- Eu₂PO₃N in Cmc2₁: r2SCAN+rVV10 calculated band gap E_g 0.6 eV
- EuYbPCl in R-3m: DFT-r2SCAN calculated band gap E_g 0.0 eV